At the r²SCAN+rVV10 level, the reaction Si-Si + NH3 → Si-NH2 + H-Si of one molecule with one Si-Si bond in amorphous Si44O66 cell representing SiOₓ at x = 1.5 (at one 2.42 Å bond picked for a low transition state, with the attacked Si bonded to 2 O and 2 Si, and the leaving Si to 2 O and 2 Si at angles of 101°, 105° and 125° to the bond, with the molecule beside it, before it reacts) (remark: the glass is a bond-switching model; other bonds change too) shows a distance d between the Si at the site of attack and the leaving Si of 2.44 Å, an interatomic distance from the attacked Si center to the N of the reacting molecule of 3.04 Å, a d(N_molecule–H_transferred) of 1.02 Å and a distance between the leaving Si and the transferred H of 2.61 Å. According to r²SCAN+rVV10, the reaction Si-Si + HF → Si-F + H-Si of one molecule with one Si-Si bond in hydrogenated amorphous silicon carbide (SiC:H) with 42% H (modelled as Si40C44H60) (at one 2.49 Å bond picked for a low product, with the attacked Si bonded to 1 H, 2 C and 1 Si, and the leaving Si to 3 C and 1 Si at angles of 98°, 107° and 135° to the bond, with the molecule beside it, before it reacts) (remark: the glass is a bond-switching model) has a distance d between the Si at the site of attack and the leaving Si of 2.49 Å, an interatomic distance from the attacked Si center to the F of the reacting molecule of 5.36 Å, a d(F_molecule–H_transferred) of 0.96 Å and a distance between the leaving Si and the transferred H of 6.70 Å. At the r²SCAN+rVV10 level, the reaction Si-Si + HF → Si-F + H-Si of one molecule with one Si-Si bond in Si-rich hydrogenated amorphous silicon nitride (a-SiN:H, 13 at.% H, Si52N56H16 supercell) (at one 2.34 Å bond picked as typical, with the attacked Si bonded to 3 N and 1 Si, and the leaving Si to 3 N and 1 Si at angles of 94°, 101° and 129° to the bond, with the molecule beside it, before it reacts) (remark: the glass is a bond-switching model) shows a distance d between the Si at the site of attack and the leaving Si of 2.34 Å, an interatomic distance from the attacked Si center to the F of the reacting molecule of 3.48 Å, a d(F_molecule–H_transferred) of 1.04 Å and a distance between the leaving Si and the transferred H of 3.91 Å. According to r²SCAN+rVV10, the reaction Si-Si + H2 → Si-H + H-Si of one molecule with one Si-Si bond in silicon (amorphous, hydrogenated, 10 at.% H, cell formula H12Si108) (at one 2.37 Å bond picked for a low transition state, with the attacked Si bonded to 4 Si, and the leaving Si to 4 Si at angles of 84°, 121° and 131° to the bond, with the molecule beside it, before it reacts) (remark: a learned potential made the glass) has a distance d between the Si at the site of attack and the leaving Si of 2.38 Å, a distance between the attacked Si and the attacking H of the molecule of 4.07 Å, a d(H_attacking–H_transferred) of 0.76 Å and a distance between the leaving Si and the transferred H of 2.94 Å. According to r²SCAN+rVV10, the reaction Si-Si + H2O → Si-OH + H-Si of one molecule with one Si-Si bond in amorphous Si40O70 cell representing SiOₓ at x = 1.75 (at one 2.32 Å bond picked for a low transition state and as typical, with the attacked Si bonded to 3 O and 1 Si, and the leaving Si to 3 O and 1 Si at angles of 103°, 111° and 119° to the bond, with the molecule beside it, before it reacts) (remark: the glass is a bond-switching model) has a distance d between the Si at the site of attack and the leaving Si of 2.30 Å, an interatomic distance from the attacked Si center to the O of the reacting molecule of 2.80 Å, a d(O_molecule–H_transferred) of 0.97 Å and a distance between the leaving Si and the transferred H of 2.85 Å.